Computed values

* hydrogen interstitial (H_i) in a-In-Ga-Zn-O with In:Ga:Zn = 3:2:1, 174-atom sample no. 2, Fermi level at the conduction band minimum, against ½H2: HISS (remark: a learned potential made the glass; the activation energy is too high, to judge by measurements) ΔEf(min) + ΔEm(long-range) for charge state +1 0.33 eV